Calculated properties

compound & symmetry & case & theory & remark & result \\
\hline
ZnIn2Te4 & P-42m & electrons & HSE06 + SOC & - & Seebeck coefficient at 900 K (doping 1e+18 per cm³) -560 μV/K; Seebeck coefficient at 900 K (doping 1e+19 per cm³) -364 μV/K; Seebeck coefficient at 900 K (doping 1e+20 per cm³) -183 μV/K \\
BaGaSbO$_{5}$ & C2/c, No. 15 & p-type carriers & r2SCAN + SOC & - & Seebeck coefficient at 900 K (doping 1e+18 per cm³) 816 μV/K; Seebeck coefficient at 900 K (doping 1e+19 per cm³) 618 μV/K; Seebeck coefficient at 900 K (doping 1e+20 per cm³) 420 μV/K; Seebeck coefficient at 900 K (doping 1e+21 per cm³) 223 μV/K \\
ordered Hg$_{0.5}$Cd$_{0.5}$Te & I$\bar{4}$2d, No. 122 & p-type carriers & r2SCAN + SOC & The undoped crystal's own electrons and holes change the coefficient by 10 μV/K or more up to 10¹⁸ per cm³ at 300 K, up to 10¹⁹ at 600 K and up to 10¹⁹ at 900 K, and the second set's often at heavier doping and lower temperature too. Those values, of which some even have their sign reversed, hang on the gap, and on giving electrons and holes the same relaxation time. r2SCAN usually makes a gap too narrow. HSE06 gives these bands a gap of 0.48 eV & Seebeck coefficient at 900 K (doping 1e+18 per cm³) -72 μV/K; Seebeck coefficient at 900 K (doping 1e+19 per cm³) 102 μV/K; Seebeck coefficient at 900 K (doping 1e+20 per cm³) 210 μV/K; Seebeck coefficient at 900 K (doping 1e+21 per cm³) 86 μV/K \\
La$_{2}$AuP$_{2}$O & C2/m, No. 12 & conduction electrons & r2SCAN + SOC & The undoped crystal's own electrons and holes change the coefficient by 10 μV/K or more up to 10¹⁹ per cm³ at 300 K, up to 10²⁰ at 600 K and up to 10²⁰ at 900 K, and the second set's often at heavier doping and lower temperature too. Those values hang on the gap, and on giving electrons and holes the same relaxation time. r2SCAN usually makes a gap too narrow. HSE06 gives these bands a gap of 0.18 eV & Seebeck coefficient at 900 K (doping 1e+18 per cm³) -17 μV/K; Seebeck coefficient at 900 K (doping 1e+19 per cm³) -23 μV/K; Seebeck coefficient at 900 K (doping 1e+20 per cm³) -77 μV/K; Seebeck coefficient at 900 K (doping 1e+21 per cm³) -89 μV/K \\
IrSbSe & Pca2$_{1}$, No. 29 & conduction electrons & r2SCAN + SOC & The undoped crystal's own electrons and holes change the coefficient by 10 μV/K or more up to 10¹⁸ per cm³ at 900 K, and the second set's often at heavier doping and lower temperature too. Those values hang on the gap, and on giving electrons and holes the same relaxation time. r2SCAN usually makes a gap too narrow. HSE06 gives these bands a gap of 1.55 eV & Seebeck coefficient at 900 K (doping 1e+18 per cm³) -575 μV/K; Seebeck coefficient at 900 K (doping 1e+19 per cm³) -422 μV/K; Seebeck coefficient at 900 K (doping 1e+20 per cm³) -241 μV/K; Seebeck coefficient at 900 K (doping 1e+21 per cm³) -134 μV/K \\
ordered SrSe$_{0.2}$S$_{0.8}$ & C2/m, No. 12 & p-type carriers & r2SCAN + SOC & - & Seebeck coefficient at 900 K (doping 1e+18 per cm³) 699 μV/K; Seebeck coefficient at 900 K (doping 1e+19 per cm³) 501 μV/K; Seebeck coefficient at 900 K (doping 1e+20 per cm³) 308 μV/K; Seebeck coefficient at 900 K (doping 1e+21 per cm³) 140 μV/K \\
ZnBeSe2 & I-42d & holes & r2SCAN + SOC & - & Seebeck coefficient at 900 K (doping 1e+18 per cm³) 673 μV/K; Seebeck coefficient at 900 K (doping 1e+19 per cm³) 475 μV/K; Seebeck coefficient at 900 K (doping 1e+20 per cm³) 284 μV/K; Seebeck coefficient at 900 K (doping 1e+21 per cm³) 130 μV/K \\
NaLi$_{2}$BP$_{2}$O$_{8}$ & P$\bar{1}$, No. 2 & conduction electrons & r2SCAN + SOC & - & Seebeck coefficient at 900 K (doping 1e+18 per cm³) -565 μV/K; Seebeck coefficient at 900 K (doping 1e+19 per cm³) -368 μV/K; Seebeck coefficient at 900 K (doping 1e+20 per cm³) -182 μV/K \\
zinc-blende Ge$_{0.5}$Si$_{0.5}$ & F$\bar{4}$3m, No. 216 & conduction electrons & r2SCAN + SOC & The undoped crystal's own electrons and holes change the coefficient by 10 μV/K or more up to 10¹⁹ per cm³ at 900 K, and the second set's often at heavier doping and lower temperature too. Those values hang on the gap, and on giving electrons and holes the same relaxation time. r2SCAN usually makes a gap too narrow. HSE06 gives these bands a gap of 1.04 eV & Seebeck coefficient at 900 K (doping 1e+18 per cm³) -230 μV/K; Seebeck coefficient at 900 K (doping 1e+19 per cm³) -445 μV/K; Seebeck coefficient at 900 K (doping 1e+20 per cm³) -269 μV/K; Seebeck coefficient at 900 K (doping 1e+21 per cm³) -116 μV/K \\
ramsdellite titania & - & p-type carriers & HSE06 + SOC & - & Seebeck coefficient at 900 K (doping 1e+18 per cm³) 782 μV/K; Seebeck coefficient at 900 K (doping 1e+19 per cm³) 584 μV/K; Seebeck coefficient at 900 K (doping 1e+20 per cm³) 387 μV/K; Seebeck coefficient at 900 K (doping 1e+21 per cm³) 201 μV/K \\
Ca3PbH2 & Cmcm & electrons & HSE06 + SOC & - & Seebeck coefficient at 900 K (doping 1e+18 per cm³) -128 μV/K; Seebeck coefficient at 900 K (doping 1e+19 per cm³) -186 μV/K; Seebeck coefficient at 900 K (doping 1e+20 per cm³) -133 μV/K \\
rock-salt erbium monoantimonide & Fm$\bar{3}$m, No. 225 & conduction electrons & r2SCAN + SOC & The undoped crystal's own electrons and holes change the coefficient by 10 μV/K or more up to 10²⁰ per cm³ at 300 K, up to 10²¹ at 600 K and up to 10²¹ at 900 K, and the second set's often at heavier doping and lower temperature too. Those values hang on the overlap, and on giving electrons and holes the same relaxation time. r2SCAN can close a real gap. In the DFT code and without spin-orbit coupling, HSE06 gives these bands no gap & Seebeck coefficient at 900 K (doping 1e+18 per cm³) -18 μV/K; Seebeck coefficient at 900 K (doping 1e+19 per cm³) -18 μV/K; Seebeck coefficient at 900 K (doping 1e+20 per cm³) -20 μV/K; Seebeck coefficient at 900 K (doping 1e+21 per cm³) -27 μV/K \\
BaCaTaN$_{3}$ & Cmcm, No. 63 & conduction electrons & r2SCAN + SOC & - & Seebeck coefficient at 900 K (doping 1e+18 per cm³) -649 μV/K; Seebeck coefficient at 900 K (doping 1e+19 per cm³) -452 μV/K; Seebeck coefficient at 900 K (doping 1e+20 per cm³) -260 μV/K; Seebeck coefficient at 900 K (doping 1e+21 per cm³) -110 μV/K \\
MgPt$_{3}$O$_{6}$ & Cmmm, No. 65 & conduction electrons & HSE06 + SOC & - & Seebeck coefficient at 900 K (doping 1e+18 per cm³) -332 μV/K; Seebeck coefficient at 900 K (doping 1e+19 per cm³) -600 μV/K; Seebeck coefficient at 900 K (doping 1e+20 per cm³) -410 μV/K; Seebeck coefficient at 900 K (doping 1e+21 per cm³) -216 μV/K \\
Sr2ScNbO6 & C2/m & holes & HSE06 + SOC & - & Seebeck coefficient at 900 K (doping 1e+18 per cm³) 849 μV/K; Seebeck coefficient at 900 K (doping 1e+19 per cm³) 651 μV/K; Seebeck coefficient at 900 K (doping 1e+20 per cm³) 453 μV/K; Seebeck coefficient at 900 K (doping 1e+21 per cm³) 258 μV/K \\
Cs2PdF6 & Fm-3m & holes & r2SCAN + SOC & The holes are so heavy that they may hop rather than move in bands, which the calculation assumes & Seebeck coefficient at 900 K (doping 1e+18 per cm³) 940 μV/K; Seebeck coefficient at 900 K (doping 1e+19 per cm³) 741 μV/K; Seebeck coefficient at 900 K (doping 1e+20 per cm³) 543 μV/K; Seebeck coefficient at 900 K (doping 1e+21 per cm³) 345 μV/K \\